{"compound": "rhombohedral Ag₄Bi₃GeTe₈", "space_group": "R3̄m", "method": "r²SCAN+rVV10", "E_f [eV atom⁻¹]": -0.1}